## monoclinic Ir8RuFe2 [C2/m]
hybrid DFT (HSE06) results
remark: not the ground state; doubtful: it includes the strain energy of another functional's geometry
Fe3Ir8–Ru3Ir8 mixing energy (C2/m endmembers as reference): 10.96 meV/atom